| formula | system | method | remark | log10 of the ratio of the uptake rate on W(110) to that on Si3N4 at 150 °C | log10 of the ratio of the uptake rate on W(110) to that on Si3N4 at 250 °C |
|---|---|---|---|---|---|
| bare W(110) versus amorphous Si3N4 with 4.3 NH2 and 4.3 NH per nm² | initial uptake of HfCl4 after the inhibitor (dimethylamino)dimethyl(octyl)silane (100 Pa; a full layer wherever it stays), precursor partial pressure 10 Pa | transition-state theory on optB88-vdW//r²SCAN+rVV10 (no better than guessing on published processes) | r2SCAN+rVV10 missed its lab check on sticking probabilities; first steps on ideal surfaces, not a film's selectivity; one patch of a glass that a learned potential made; the slab has a lower form; this approach missed its lab check on selectivity; uptake on Si3N4 may be too high; uptake on W(110) is rough | -4.4 | -5.3 |